According to r2SCAN, interstitial C at the Σ = 51 asymmetric grain boundary (1 -4 0)/(-10 -2 7) (48.9°) in bcc-Mo (MLFF-screened site, rank 77 out of 123 counting from the most stable, areal solute concentration 0.81 atoms/nm²) has a smallest distance between an carbon atom and any molybdenum atom of 1.98 Å, a C solute Bader net charge of -1.41 e and a volume of the C solute's Voronoi cell of 11.7 Å³.